{"formula": "BaPtGeH", "sg": "P3m1", "xc": "r²SCAN", "density [g/cm³]": 8.00, "cohesive energy [eV/atom]": 4.13, "states at Fermi level [per eV per atom]": 0.459}
{"formula": "perovskite BaZrS₃", "xc": "r2SCAN+rVV10", "density [g/cm³]": 4.34, "energy above competing phases [meV/atom]": -32, "cohesive energy [eV/atom]": 5.65}
{"formula": "RbCu₃Br₂Cl₂", "sg": "C2", "xc": "r²SCAN", "density [g/cm³]": 3.90, "energy above competing phases [meV/atom]": 40, "cohesive energy [eV/atom]": 3.08}
{"formula": "ordered Sr₀.₅Ca₀.₅IF", "sg": "P4mm", "xc": "r2SCAN+rVV10", "density [g/cm³]": 4.60, "energy above competing phases [meV/atom]": 12, "cohesive energy [eV/atom]": 4.59}
{"formula": "NaMo₂S₄", "sg": "P2/c", "xc": "r²SCAN", "density [g/cm³]": 4.41, "energy above competing phases [meV/atom]": 206, "cohesive energy [eV/atom]": 4.27, "states at Fermi level [per eV per atom]": 0.46}
{"formula": "TiCd", "sg": "P4/nmm", "xc": "r²SCAN", "density [g/cm³]": 7.08, "energy above competing phases [meV/atom]": -8, "cohesive energy [eV/atom]": 2.95, "states at Fermi level [per eV per atom]": 0.58}
{"formula": "HgZnAsO4", "sg": "P-1", "xc": "r2SCAN+rVV10", "density [g/cm³]": 6.38, "energy above competing phases [meV/atom]": 30, "cohesive energy [eV/atom]": 3.68}
{"formula": "SnBrF", "sg": "Pnma", "xc": "r2SCAN+rVV10", "density [g/cm³]": 4.97, "energy above competing phases [meV/atom]": -2, "cohesive energy [eV/atom]": 3.60}
{"formula": "BaTiN₂", "sg": "P4/nmm", "xc": "r2SCAN+rVV10", "density [g/cm³]": 5.61, "energy above competing phases [meV/atom]": -125, "cohesive energy [eV/atom]": 5.78}
{"formula": "Li₂Ru₄RhIr", "sg": "P3m1", "xc": "r²SCAN", "density [g/cm³]": 10.92, "energy above competing phases [meV/atom]": 100, "cohesive energy [eV/atom]": 5.14, "states at Fermi level [per eV per atom]": 0.75}
{"formula": "NaCl-type SnTe", "xc": "r²SCAN", "density [g/cm³]": 6.31, "cohesive energy [eV/atom]": 3.01, "measured": "density = 6.5 g/cm³ (cubic, 298 K), cohesive energy = 568 kJ/mol (heats of formation)"}
{"formula": "LiBa2Mg2Sb3", "sg": "P63/mmc", "xc": "r2SCAN+rVV10", "density [g/cm³]": 4.52, "cohesive energy [eV/atom]": 3.29}